crystal  space group  theory  reflectance at 450 nm [%]  reflectance at 550 nm [%]  reflectance at 633 nm [%]  reflectance at 650 nm [%]
ScTi2PtN  I4/mcm  r2SCAN  42  52  58  58